Calculated properties

Within SevenNet-0 (machine-learned potential), the (001) surface of diamond-cubic Ge [Fd-3m] (11.5 Å film, hydrogen-capped) is found to have a surface energy referenced to the bulk and molecular H2 of 0.371 J m-2.
Within DFT (LDA), the (111) surface plane of silicon (Si) (12.5 Å layer with hydrogen surface passivation) (remark: doubtful: it includes the strain energy of another functional's geometry) is found to have a surface energy referenced to the bulk and molecular H2 of 0.103 J m-2.
Within BLYP, the (10-10) surface of 4H-SiC [P63mc] (8.0 Å film, hydrogen-capped) (remark: doubtful: it includes the strain energy of another functional's geometry) is found to have a surface energy referenced to the bulk and molecular H2 of -0.221 J m-2.
Within PET-MAD-S 1.6 (machine-learned potential), the (100) surface of Si3GeSn2 [Imm2] (6.2 Å film, hydrogen-capped) is found to have a surface energy referenced to the bulk and molecular H2 of 0.351 J m-2.